DFT results

Compound & Space group & Method & Result \\
\hline
MgRhPb & Pnma, no. 62 & r²SCAN & bulk modulus 91 GPa \\
lutetium bromide (LuBr$_3$) & R$\bar{3}$, no. 148 & r²SCAN & r2SCAN electronic dielectric constant 3.47 \\